At the r2SCAN+rVV10 level, orthorhombic Sn3MnO8 [Pmmm, No. 47] (remark: the magnetic order is undecided) shows a largest atomic moment of 2.58 μB, a magnetisation of 0.26 T and a lead of parallel spins over the best other order of 0.0 meV per magnetic atom.

According to DFT (r2SCAN), tetragonal VLi3O4 [I-42m, No. 121] has a density of 2.69 g/cm³, an energy above competing phases of 17 meV/atom and a cohesive energy of 5.13 eV/atom.

At the DFT (r2SCAN) level, trigonal BiSrSbO6 [P312, No. 149] shows a volume of 15 Å³ per atom.

According to r2SCAN+rVV10, tetragonal ordered Mg0.5Cd0.25Zn0.25Se [I-42m, No. 121] has a bulk modulus of 55 GPa.

According to DFT (r2SCAN), rhombohedral Hf2ScN2S2 [R-3m, No. 166] has a net magnetic moment of 0.0 μB per atom.

According to DFT (r2SCAN), NdCo2Al [Pmma] (remark: 4f moments left out; the magnetic order is undecided) has a net magnetic moment of 0.9 μB per atom.

At the DD-RSH-CAM with spin-orbit coupling level, orthorhombic GeOsSe [Pmn2_1, No. 31] shows a calculated excess of the least direct gap over the band gap by DD-RSH-CAM of 0.30 eV.

According to r2SCAN+rVV10, rhombohedral ordered In0.5Ga0.5Se0.5S0.5 [R3m, No. 160] has a volume of 25 Å³ per atom.

At the DFT (r2SCAN) level, orthorhombic Al9Ir3Sc2 [Cmcm, No. 63] shows a net magnetic moment of 0.0 μB per atom.

At the the study of adsorption in HSE06 (starting from r2SCAN's structures) level, the (001) facet of tetragonal In2CaBa2O6 [I4/mmm, No. 139] (slab: large) shows an adsorption energy of CO by HSE06 of -0.50 eV.

According to RPBE, the (112) surface of Cu6Sn5 [C2/c] has an adsorption energy of H by RPBE of 0.12 eV, an adsorption energy of OH by RPBE of 0.11 eV and an adsorption energy of H less that of OH by RPBE of 0.01 eV.

According to DFT (r2SCAN), triclinic ScBeZnMgLiSe5 [P1, No. 1] has a bulk modulus of 56 GPa.

According to DFT (r2SCAN), orthorhombic Fe [Fmmm, No. 69] has a density of 7.54 g/cm³, an energy above competing phases of 103 meV/atom, a cohesive energy of 4.56 eV/atom and a states at Fermi level of 0.70 per eV per atom. In experiments on Fe (bcc, Im-3m), the cohesive energy is 99.5 kcal/mol (heat of sublimation). In experiments on Fe (cubic), the density is 7.87 g/cm³.

At the DFT (r2SCAN) level, rhombohedral Ir2Si [R-3m, No. 166] shows a bulk modulus of 235 GPa.

According to r2SCAN with independent particles and HSE06's gap, at long wavelengths, Sr2CaZnGaAsO4 [P4/nmm] (gap: HSE06, wavelength: 589, thickness: 500) has a long-wave refractive index by independent particles of 2.36 and a long-wave birefringence by independent particles of 0.027.

At the hybrid DFT (HSE06) level, monoclinic WEu4O7 [P2_1, No. 4] shows a largest atomic moment of 6.77 μB, a magnetisation of 1.76 T and a lead of parallel spins over the best other order of 1 meV per magnetic atom.